Relaxed structures from a DFT study of a Ga vacancy near the interface of SiO2 on the polar faces of Al0.25Ga0.75N

They can include metastable forms and reference structures, such as a clean host or a free molecule. Learned potentials proposed many of the starting structures, and made any amorphous part.

A periodic cell (Al20Ga58H6N75O73Si33, charge -1), relaxed in r2SCAN:
265
Lattice="11.4786 0 0 -0.4415 11.4701 0 0.8757 -0.6175 24.9292" pbc="T T T"
N 2.287 8.831 0.435
N 8.496 7.165 0.494
N 4.615 11.053 0.572
N 9.394 4.149 0.689
N 3.288 5.703 0.717
N 0.153 6.439 0.712
N 5.424 7.924 0.691
N 7.223 1.888 0.85
N 1.027 3.378 0.843
N 6.246 4.885 0.754
N 10.748 9.541 0.848
N 7.781 10.304 0.839
N 1.869 0.399 0.853
N 10.37 1.115 0.921
N 4.123 2.684 0.944
Ga 4.084 9.291 1.212
Ga 6.787 0.07 1.342
Ga 3.733 0.834 1.311
Ga 8.035 5.409 1.294
Ga 1.911 7.02 1.289
Ga 10.288 7.695 1.296
Ga 7.233 8.49 1.344
Al 1.04 10.049 1.301
Ga 9.01 2.376 1.403
Ga 2.776 3.962 1.433
Ga 11.153 4.69 1.353
Al 5.012 6.161 1.375
Al 9.487 10.834 1.445
Al 0.587 1.641 1.464
Ga 5.905 3.15 1.488
N 1.977 7.007 3.248
N 4.102 9.224 3.201
N 1.101 9.97 3.195
N 6.763 0.082 3.286
N 3.718 0.843 3.277
N 0.622 1.625 3.319
N 8.968 2.385 3.338
N 11.168 4.674 3.277
N 8.04 5.463 3.287
N 5 6.206 3.264
N 10.27 7.703 3.259
N 7.174 8.461 3.298
N 9.438 10.781 3.301
N 5.903 3.188 3.394
N 2.801 3.985 3.361
Al 5.409 7.978 3.843
Ga 1.94 0.303 3.886
Ga 10.321 1.099 3.937
Ga 4.113 2.641 3.94
Ga 9.401 4.19 3.907
Al 6.307 4.962 3.899
Al 3.25 5.741 3.911
Al 2.373 8.749 3.876
Ga 7.663 10.277 3.899
Ga 4.567 11.012 3.909
Ga 7.206 1.864 3.959
Ga 1.019 3.422 3.954
Ga 0.157 6.472 3.977
Ga 10.775 9.477 3.956
Ga 8.563 7.23 4.061
N 5.334 8.027 5.742
N 1.964 0.328 5.827
N 9.448 4.177 5.848
N 6.274 4.916 5.784
N 3.271 5.738 5.81
N 0.325 6.301 5.838
N 2.4 8.732 5.799
N 10.789 9.604 5.819
N 10.301 1.115 5.868
N 7.183 1.836 5.899
N 4.105 2.633 5.881
N 0.998 3.379 5.88
N 7.605 10.336 5.85
N 4.599 11.005 5.882
N 8.36 7.204 6.03
Ga 8.984 2.383 6.444
Ga 2.765 3.955 6.43
Al 11.204 4.689 6.413
Ga 8.032 5.349 6.417
Al 1.918 6.959 6.382
Ga 7.06 8.568 6.394
Al 4.103 9.258 6.434
Ga 1.019 9.998 6.414
Ga 9.448 10.741 6.413
Al 6.761 0.093 6.474
Ga 3.695 0.832 6.468
Ga 0.616 1.578 6.454
Ga 5.873 3.159 6.476
Ga 5.018 6.236 6.47
Ga 8.632 7.288 8.116
N 11.193 4.637 8.318
N 1.976 6.962 8.31
N 6.773 0.109 8.382
N 3.689 0.882 8.438
N 0.658 1.559 8.417
N 8.983 2.389 8.375
N 5.877 3.231 8.442
N 2.82 3.911 8.382
N 8.057 5.432 8.407
N 7.134 8.509 8.401
N 4.196 9.23 8.362
N 1.099 10.095 8.415
N 9.43 10.785 8.382
N 5.091 6.247 8.48
Ga 0.176 6.429 8.809
Al 4.129 2.674 8.925
N 10.253 7.763 8.926
Ga 2.399 8.758 8.895
Al 1.973 0.363 9.033
Ga 10.315 1.112 8.957
Ga 7.22 1.912 9.01
Ga 1.043 3.374 9.014
Ga 9.425 4.182 8.986
Ga 3.308 5.674 8.995
Ga 10.806 9.593 8.953
Ga 7.668 10.27 8.985
Ga 4.577 11.039 9.012
Al 6.359 4.967 9.099
Al 5.461 8.002 9.114
N 4.093 2.714 10.769
N 0.237 6.41 10.83
N 2.38 8.679 10.843
N 10.314 1.103 10.878
N 9.444 4.099 10.908
Ga 10.284 7.697 10.921
N 7.704 10.275 10.926
N 2 0.368 10.995
N 7.274 1.916 10.971
N 1.008 3.285 10.978
N 3.247 5.705 10.996
N 4.556 11.017 11.022
N 6.329 4.922 11.078
Al 1.923 6.937 11.136
N 5.362 8.073 11.136
N 10.851 9.563 11.141
Ga 6.81 0.123 11.525
Ga 3.804 0.984 11.479
Ga 11.216 4.649 11.495
Ga 9.456 10.813 11.509
Al 0.567 1.52 11.558
Al 9.043 2.359 11.551
Ga 5.824 3.068 11.556
Ga 2.762 3.884 11.634
Al 3.954 9.331 11.637
Ga 1.193 10.03 11.576
Ga 8.14 5.288 11.713
N 8.581 7.222 11.688
Ga 7.162 8.596 11.744
Ga 4.993 6.204 11.78
H 8.765 7.297 12.697
O 5.077 1.989 13.029
O 2.692 9.75 13.1
O 11.74 0.937 13.186
O 9.364 2.15 13.248
H 2.799 3.808 13.158
O 11.301 5.146 13.235
O 6.988 0.035 13.306
O 8.6 4.965 13.439
O 7.441 8.992 13.523
O 5.011 6.05 13.62
O 9.097 11.057 13.827
Si 10.328 1.088 13.97
Si 7.499 10.492 14.091
Si 10.013 5.179 14.176
Si 5.198 2.289 14.632
O 3.3 7.714 14.616
Si 3.026 9.295 14.669
O 6.365 3.433 14.773
Si 4.158 6.371 14.949
O 4.41 10.073 14.898
O 9.936 6.627 14.98
O 3.723 2.737 15.124
O 3.003 5.255 15.232
O 10.217 4.103 15.349
O 10.655 1.503 15.498
O 5.577 1.05 15.587
O 6.909 10.559 15.61
O 1.181 3.254 15.721
Si 2.711 3.775 15.823
O 1.911 9.556 15.814
O 7.707 5.629 15.876
Si 5.35 10.953 15.876
Si 11.099 2.975 16.054
Si 7.117 4.096 16.053
Si 8.906 6.719 16.218
O 5.048 6.594 16.328
O 8.634 8.319 16.49
O 10.948 9.659 16.633
O 8.158 3.043 16.71
O 5.941 4.285 17.16
Si 0.994 9.402 17.16
Si 9.494 9.422 17.335
O 4.83 10.574 17.35
O 3.033 3.814 17.385
O 10.641 3.032 17.619
O 8.666 10.793 17.613
Si 5.604 5.789 17.66
O 9.477 6.214 17.655
O 1.092 7.941 17.904
Si 9.068 2.986 18.067
O 1.46 10.546 18.231
O 6.941 6.328 18.457
O 4.414 5.665 18.739
Si 3.16 4.63 18.752
O 9.881 8.927 18.832
Si 5.369 -0.46 18.906
Si 8.482 0.054 18.945
O 8.826 1.621 18.876
Si 8.459 5.826 18.868
O 8.596 4.214 19.026
O 1.846 5.55 18.96
O 6.911 -0.111 19.123
O 4.512 0.905 19.121
Si 1.396 7.073 19.273
Si 1.703 -0.362 19.758
O 3.412 3.446 19.809
O 4.457 9.729 19.797
O 2.119 1.189 19.953
O 2.618 7.821 20.012
Si 3.602 1.866 20.083
O 8.933 6.536 20.229
Si 9.966 9.854 20.175
O 11.202 10.884 20.157
O 11.588 6.893 20.258
O 8.672 10.803 20.253
Si 3.278 9.11 20.733
O 2.155 10.273 20.809
Si 10.199 7.134 21.051
O 10.068 8.73 21.308
O 4.353 1.899 21.504
O 5.794 -0.265 22.076
O 3.649 8.654 22.247
O 10.091 6.449 22.541
Si 5.256 1.15 22.597
O 6.16 8.623 23.149
O 5.348 4.166 23.241
O 1.554 7.306 23.222
O 11.474 4.284 23.284
O 2.755 4.706 23.331
O 6.458 1.926 23.363
O 10.213 1.915 23.376
O 8.781 4.092 23.367
O 7.406 6.244 23.398
O 1.549 0.868 23.473
O 4.694 6.594 23.538
Ga 6.017 10.36 23.526
O 8.206 -0.582 23.555
O 8.752 8.317 23.552
Si 2.691 8.375 23.558
O 1.997 9.859 23.644
O 10.336 10.344 23.599
O 4.127 0.641 23.721
Ga 7.024 3.713 23.74
Ga 1.191 5.571 23.701
Si 8.964 6.732 23.685
Si 10.209 3.458 23.805
Si 6.159 7.228 23.846
Ga 11.285 0.583 23.883
Si 4.204 5.065 23.853
Si 2.712 -0.066 24.028
Si 8.87 9.842 24
H 1.933 2.749 24.748
H 8.064 1.243 24.754
H 11.569 8.991 24.755
H 5.078 2.114 24.86

A periodic cell (Al20Ga58H6N75O73Si33, charge -1), relaxed in r2SCAN:
265
Lattice="11.4786 0 0 -0.4415 11.4701 0 0.8757 -0.6175 24.9292" pbc="T T T"
N 2.299 8.828 0.446
N 8.503 7.164 0.48
N 4.632 11.049 0.578
N 9.409 4.146 0.681
N 6.249 4.882 0.739
N 3.299 5.706 0.718
N 0.163 6.435 0.709
N 5.43 7.921 0.679
N 1.036 3.382 0.845
N 10.759 9.551 0.847
N 7.795 10.312 0.836
N 1.885 0.399 0.863
N 10.377 1.115 0.926
N 7.231 1.89 0.858
N 4.14 2.682 0.943
Ga 4.101 9.287 1.219
Ga 3.753 0.834 1.312
Ga 8.038 5.399 1.265
Ga 1.922 7.017 1.282
Ga 10.296 7.7 1.252
Ga 7.23 8.5 1.316
Al 1.053 10.051 1.299
Ga 6.801 0.072 1.355
Ga 9.017 2.38 1.409
Ga 2.793 3.958 1.424
Ga 11.158 4.69 1.355
Al 5.027 6.162 1.377
Al 0.597 1.643 1.457
Ga 5.918 3.157 1.5
Al 9.492 10.838 1.452
N 8.043 5.446 3.241
N 10.277 7.708 3.224
N 4.115 9.215 3.211
N 1.102 9.97 3.21
N 6.783 0.077 3.295
N 3.737 0.842 3.277
N 0.633 1.634 3.313
N 8.981 2.394 3.342
N 2.817 3.983 3.349
N 11.178 4.686 3.293
N 5.015 6.207 3.266
N 1.974 6.999 3.263
N 7.172 8.469 3.256
N 9.456 10.778 3.319
N 5.92 3.195 3.404
Ga 1.958 0.321 3.875
Ga 10.33 1.115 3.934
Ga 4.135 2.643 3.949
Ga 1.041 3.424 3.944
Ga 9.391 4.202 3.937
Al 6.33 4.967 3.931
Al 3.275 5.732 3.905
Ga 0.157 6.478 3.913
Ga 8.523 7.212 3.941
Al 5.436 7.974 3.873
Al 2.394 8.749 3.882
Ga 10.781 9.477 3.903
Ga 7.665 10.258 3.932
Ga 4.585 11.008 3.923
Ga 7.217 1.863 3.976
N 1.951 0.334 5.812
N 6.33 4.965 5.808
N 3.243 5.734 5.795
N 5.418 8.01 5.766
N 2.419 8.728 5.796
N 10.329 1.107 5.859
N 7.198 1.832 5.903
N 4.125 2.636 5.881
N 1.01 3.426 5.867
N 9.448 4.203 5.862
N 0.18 6.448 5.894
N 8.531 7.237 5.883
N 10.774 9.481 5.857
N 7.628 10.303 5.867
N 4.61 10.996 5.883
Al 11.182 4.666 6.439
Al 1.952 6.969 6.401
Ga 1.077 10.021 6.43
Ga 9.421 10.778 6.44
Al 6.78 0.078 6.498
Ga 3.715 0.83 6.48
Ga 0.625 1.609 6.468
Ga 8.987 2.398 6.467
Ga 5.911 3.19 6.505
Ga 2.792 3.945 6.456
Ga 5.029 6.236 6.501
Al 4.163 9.237 6.458
Ga 8.083 5.461 6.608
Ga 10.259 7.722 6.605
Ga 7.181 8.488 6.582
N 11.203 4.606 8.314
N 2.017 6.932 8.291
N 6.767 0.131 8.388
N 3.688 0.875 8.435
N 0.663 1.553 8.413
N 8.999 2.347 8.379
N 2.814 3.897 8.394
N 7.038 8.569 8.446
N 4.154 9.223 8.367
N 1.132 10.122 8.388
N 9.438 10.775 8.376
N 5.839 3.204 8.453
N 8.017 5.287 8.461
N 5.075 6.228 8.492
N 10.458 7.795 8.571
Ga 0.244 6.372 8.822
Al 4.119 2.656 8.944
Ga 2.388 8.74 8.896
Al 1.984 0.369 9.035
Ga 10.313 1.095 8.967
Ga 7.214 1.918 9.014
Ga 1.04 3.359 9.036
Ga 9.394 4.17 8.999
Ga 3.322 5.656 9.026
Ga 10.847 9.628 8.957
Ga 7.647 10.23 8.984
Ga 4.586 11.019 9.011
Al 6.363 4.947 9.111
Al 5.458 8 9.117
Ga 10.162 7.656 10.622
N 4.063 2.693 10.788
N 0.166 6.409 10.778
N 2.337 8.654 10.837
N 10.305 1.081 10.882
N 9.436 4.063 10.925
N 7.678 10.277 10.927
N 1.973 0.344 10.992
N 7.255 1.906 10.979
N 0.987 3.272 10.992
N 3.193 5.696 11.022
N 10.798 9.517 11.027
N 4.532 10.997 11.023
N 6.289 4.903 11.102
Al 1.855 6.921 11.157
N 5.316 8.056 11.151
Ga 6.789 0.112 11.527
Ga 3.786 0.958 11.485
Ga 11.183 4.64 11.495
N 8.552 7.215 11.548
Ga 1.141 9.996 11.53
Ga 9.427 10.783 11.47
Al 0.546 1.501 11.569
Al 9.025 2.335 11.559
Ga 5.805 3.056 11.567
Al 3.921 9.309 11.639
Ga 2.739 3.866 11.659
Ga 8.12 5.284 11.669
Ga 7.134 8.575 11.694
Ga 4.965 6.195 11.795
H 8.855 7.322 12.526
O 5.072 1.969 13.04
O 2.668 9.71 13.096
O 11.724 0.903 13.191
H 2.778 3.781 13.182
O 11.332 5.187 13.22
O 6.97 -0.005 13.308
O 9.343 2.115 13.254
O 8.626 5.039 13.406
O 7.449 8.949 13.483
O 4.98 6.042 13.635
O 9.086 11.02 13.836
Si 10.307 1.051 13.973
Si 7.49 10.442 14.071
Si 10.036 5.206 14.156
Si 5.209 2.277 14.638
O 3.282 7.709 14.662
Si 3.005 9.289 14.67
O 6.375 3.427 14.764
O 4.376 10.09 14.893
Si 4.144 6.365 14.969
O 9.973 6.624 15.009
O 3.74 2.725 15.147
O 10.222 4.082 15.293
O 2.995 5.243 15.262
O 10.644 1.484 15.497
O 5.61 1.044 15.595
O 6.895 10.498 15.592
O 1.182 3.23 15.704
Si 2.709 3.755 15.831
O 1.887 9.567 15.811
O 7.718 5.621 15.871
Si 5.351 10.937 15.863
Si 11.095 2.964 16.026
Si 7.122 4.091 16.044
Si 8.915 6.71 16.219
O 5.047 6.588 16.341
O 8.626 8.306 16.492
O 10.93 9.664 16.638
O 8.163 3.041 16.704
O 5.944 4.274 17.152
Si 0.978 9.407 17.157
Si 9.475 9.417 17.332
O 4.837 10.567 17.346
O 3.008 3.784 17.4
O 10.644 3.046 17.594
O 8.636 10.781 17.611
Si 5.601 5.773 17.663
O 9.476 6.207 17.662
O 1.084 7.946 17.903
Si 9.076 2.983 18.054
O 1.445 10.546 18.235
O 6.936 6.31 18.466
O 4.41 5.64 18.741
Si 3.148 4.617 18.754
O 9.865 8.925 18.831
Si 5.36 -0.451 18.896
Si 8.47 0.057 18.939
O 8.846 1.616 18.865
Si 8.456 5.813 18.868
O 8.601 4.202 19.026
O 1.841 5.551 18.958
O 6.897 -0.078 19.129
O 4.489 0.906 19.109
Si 1.396 7.076 19.265
Si 1.688 -0.367 19.762
O 3.392 3.444 19.827
O 4.45 9.742 19.797
O 2.105 1.181 19.971
O 2.623 7.818 20.005
Si 3.588 1.862 20.083
O 8.932 6.523 20.232
Si 9.948 9.853 20.171
O 8.655 10.801 20.25
O 11.187 10.881 20.164
O 11.591 6.904 20.259
Si 3.274 9.111 20.725
O 2.139 10.262 20.814
Si 10.196 7.135 21.041
O 10.049 8.729 21.306
O 4.353 1.886 21.5
O 5.802 -0.27 22.078
O 3.648 8.655 22.242
O 10.098 6.453 22.536
Si 5.261 1.144 22.591
O 6.161 8.624 23.144
O 5.356 4.169 23.234
O 1.562 7.303 23.234
O 11.483 4.282 23.275
O 2.762 4.696 23.336
O 6.46 1.924 23.359
O 10.224 1.91 23.369
O 8.789 4.086 23.367
O 7.41 6.246 23.387
O 1.56 0.869 23.492
O 4.692 6.596 23.532
Ga 6.031 10.361 23.526
O 8.218 -0.576 23.552
O 8.751 8.322 23.556
Si 2.703 8.372 23.556
O 10.351 10.341 23.597
O 4.139 0.637 23.725
Ga 7.029 3.707 23.732
Ga 1.2 5.564 23.692
Si 8.967 6.736 23.672
O 2.007 9.855 23.66
Si 10.22 3.453 23.795
Si 4.213 5.065 23.849
Si 6.161 7.227 23.835
Ga 11.293 0.58 23.883
Si 2.726 -0.068 24.035
Si 8.882 9.848 23.996
H 1.935 2.757 24.749
H 8.07 1.243 24.762
H 11.58 9.023 24.755
H 5.109 2.108 24.859

A periodic cell (Al20Ga58H6N75O73Si33, net moment 1 μB), relaxed in r2SCAN:
265
Lattice="11.4786 0 0 -0.4415 11.4701 0 0.8757 -0.6175 24.9292" pbc="T T T"
N 2.294 8.835 0.449
N 8.497 7.17 0.481
N 4.627 11.057 0.578
N 9.404 4.153 0.687
N 6.242 4.89 0.744
N 3.292 5.715 0.72
N 0.158 6.443 0.709
N 5.423 7.929 0.68
N 1.03 3.391 0.847
N 10.753 9.558 0.848
N 7.79 10.318 0.84
N 1.88 0.408 0.866
N 10.372 1.123 0.929
N 7.226 1.897 0.861
N 4.134 2.691 0.945
Ga 10.29 7.708 1.241
Ga 4.095 9.296 1.212
Ga 6.795 0.077 1.347
Ga 3.748 0.842 1.304
Ga 11.154 4.699 1.348
Ga 8.032 5.406 1.256
Ga 1.916 7.027 1.276
Ga 7.224 8.507 1.307
Al 1.048 10.06 1.291
Ga 9.013 2.386 1.402
Ga 2.787 3.968 1.42
Al 5.02 6.171 1.371
Al 9.487 10.846 1.448
Al 0.593 1.651 1.453
Ga 5.911 3.163 1.495
N 8.038 5.455 3.246
N 10.274 7.719 3.222
N 4.111 9.224 3.212
N 1.097 9.98 3.21
N 6.778 0.084 3.296
N 3.732 0.851 3.278
N 0.628 1.643 3.315
N 8.976 2.401 3.345
N 11.174 4.696 3.295
N 5.008 6.216 3.268
N 1.968 7.01 3.265
N 7.166 8.478 3.257
N 9.451 10.787 3.321
N 5.914 3.202 3.406
N 2.812 3.992 3.351
Ga 1.954 0.33 3.868
Ga 10.327 1.122 3.926
Ga 4.126 2.65 3.94
Ga 1.037 3.433 3.938
Ga 9.391 4.207 3.918
Al 6.319 4.975 3.912
Al 3.267 5.743 3.898
Ga 0.155 6.49 3.903
Ga 8.522 7.226 3.919
Al 5.429 7.984 3.865
Al 2.389 8.76 3.876
Ga 10.779 9.488 3.895
Ga 7.66 10.267 3.922
Ga 4.579 11.017 3.916
Ga 7.212 1.868 3.966
N 1.946 0.345 5.812
N 6.323 4.973 5.804
N 3.239 5.746 5.796
N 5.414 8.02 5.768
N 2.415 8.741 5.798
N 10.324 1.117 5.86
N 7.194 1.838 5.903
N 4.12 2.648 5.88
N 1.003 3.439 5.868
N 9.443 4.212 5.86
N 0.176 6.462 5.894
N 8.532 7.251 5.883
N 10.771 9.493 5.857
N 7.624 10.306 5.869
N 4.606 11.006 5.883
Ga 8.982 2.401 6.45
Ga 2.787 3.957 6.448
Al 11.184 4.684 6.431
Al 1.948 6.985 6.396
Ga 1.074 10.034 6.431
Ga 9.421 10.787 6.435
Al 6.774 0.082 6.491
Ga 3.71 0.839 6.473
Ga 0.622 1.62 6.465
Ga 5.902 3.19 6.486
Ga 8.079 5.473 6.503
Ga 5.016 6.248 6.494
Al 4.155 9.251 6.453
Ga 10.27 7.741 6.601
Ga 7.172 8.499 6.556
N 11.202 4.633 8.313
N 2.011 6.953 8.288
N 6.773 0.121 8.389
N 3.691 0.891 8.431
N 0.658 1.569 8.413
N 8.985 2.384 8.374
N 5.858 3.222 8.446
N 2.814 3.913 8.39
N 7.978 5.231 8.403
N 7.037 8.548 8.441
N 4.161 9.235 8.368
N 1.128 10.135 8.393
N 9.434 10.791 8.374
N 5.062 6.24 8.496
N 10.433 7.805 8.584
Ga 0.242 6.404 8.833
Al 4.118 2.67 8.939
Ga 2.386 8.758 8.904
Al 1.985 0.384 9.04
Ga 10.312 1.109 8.97
Ga 7.21 1.912 9.02
Ga 1.045 3.372 9.035
Ga 9.447 4.162 9.014
Ga 3.299 5.673 9.029
Ga 10.843 9.642 8.972
Ga 7.662 10.23 8.993
Ga 4.579 11.035 9.017
Al 6.285 4.951 9.146
Al 5.435 8.007 9.134
Ga 10.185 7.689 10.675
N 4.069 2.714 10.78
N 0.172 6.429 10.789
N 2.339 8.672 10.844
N 10.299 1.099 10.881
N 9.43 4.092 10.921
N 7.683 10.284 10.927
N 1.979 0.367 10.994
N 7.255 1.921 10.978
N 0.982 3.292 10.988
N 3.19 5.712 11.023
N 10.804 9.545 11.046
N 4.531 11.015 11.022
N 6.287 4.921 11.103
Al 1.86 6.943 11.182
N 5.314 8.07 11.154
Ga 6.789 0.12 11.524
Ga 3.791 0.983 11.506
Ga 11.188 4.66 11.507
Ga 9.424 10.806 11.517
Al 0.546 1.518 11.567
Al 9.024 2.352 11.562
Ga 5.801 3.063 11.579
N 8.552 7.227 11.558
Al 3.919 9.332 11.648
Ga 1.153 10.024 11.56
Ga 2.739 3.88 11.658
Ga 8.114 5.298 11.699
Ga 7.13 8.591 11.708
Ga 4.953 6.213 11.811
H 8.84 7.332 12.542
O 5.051 1.972 13.034
O 2.651 9.751 13.095
O 11.722 0.913 13.184
H 2.777 3.786 13.178
O 11.322 5.206 13.225
O 6.968 0.011 13.302
O 9.35 2.139 13.251
O 8.621 5.026 13.414
O 7.445 8.963 13.489
O 4.982 6.032 13.638
O 9.083 11.037 13.793
Si 10.31 1.072 13.971
Si 7.482 10.459 14.072
Si 10.029 5.214 14.171
Si 5.191 2.285 14.639
O 3.272 7.714 14.598
Si 2.999 9.297 14.667
O 6.364 3.428 14.751
O 4.384 10.077 14.882
Si 4.127 6.374 14.962
O 9.956 6.636 15.005
O 3.724 2.743 15.135
O 10.218 4.088 15.298
O 2.975 5.255 15.25
O 10.637 1.49 15.495
O 5.583 1.043 15.583
O 6.893 10.523 15.591
O 1.17 3.236 15.707
Si 2.695 3.769 15.833
O 1.893 9.56 15.816
O 7.701 5.638 15.855
Si 5.339 10.941 15.864
Si 11.086 2.969 16.037
Si 7.105 4.107 16.034
Si 8.897 6.725 16.218
O 5.02 6.614 16.334
O 8.619 8.322 16.487
O 10.932 9.665 16.633
O 8.146 3.06 16.697
O 5.917 4.297 17.127
Si 0.977 9.406 17.163
Si 9.477 9.426 17.331
O 4.818 10.57 17.34
O 3.001 3.8 17.397
O 10.624 3.048 17.598
O 8.644 10.795 17.604
Si 5.582 5.793 17.654
O 9.458 6.215 17.656
O 1.081 7.944 17.903
Si 9.053 2.995 18.054
O 1.443 10.546 18.238
O 6.921 6.324 18.451
O 4.397 5.656 18.735
Si 3.141 4.626 18.757
O 9.864 8.934 18.83
Si 5.353 -0.454 18.894
Si 8.464 0.062 18.933
O 8.815 1.627 18.859
Si 8.438 5.825 18.865
O 8.579 4.214 19.024
O 1.83 5.552 18.968
O 6.893 -0.099 19.116
O 4.493 0.909 19.114
Si 1.385 7.077 19.27
Si 1.686 -0.361 19.764
O 3.398 3.449 19.822
O 4.441 9.739 19.793
O 2.104 1.189 19.965
O 2.607 7.822 20.016
Si 3.587 1.867 20.082
O 8.913 6.536 20.228
Si 9.945 9.863 20.171
O 8.654 10.816 20.246
O 11.186 10.887 20.169
O 11.575 6.908 20.257
Si 3.265 9.116 20.726
O 2.138 10.274 20.819
Si 10.181 7.144 21.036
O 10.035 8.737 21.307
O 4.342 1.895 21.505
O 5.8 -0.258 22.072
O 3.643 8.666 22.246
O 10.087 6.458 22.531
Si 5.255 1.154 22.59
O 6.155 8.632 23.146
O 5.35 4.177 23.237
O 1.554 7.311 23.238
O 11.477 4.286 23.282
O 2.755 4.7 23.341
O 6.453 1.931 23.366
O 10.21 1.914 23.381
O 8.784 4.099 23.379
O 7.4 6.25 23.389
O 1.555 0.879 23.498
O 4.683 6.605 23.535
Ga 6.026 10.37 23.517
O 8.213 -0.568 23.561
O 8.742 8.325 23.564
Si 2.696 8.379 23.554
O 10.347 10.344 23.606
O 4.138 0.638 23.729
Ga 7.023 3.714 23.727
Ga 1.194 5.572 23.685
Si 8.959 6.738 23.667
O 1.997 9.86 23.67
Si 10.213 3.459 23.798
Si 4.205 5.073 23.848
Si 6.153 7.234 23.832
Ga 11.288 0.586 23.879
Si 2.721 -0.061 24.034
Si 8.876 9.853 23.997
H 8.064 1.251 24.764
H 1.93 2.766 24.751
H 11.574 9.033 24.757
H 5.104 2.117 24.86
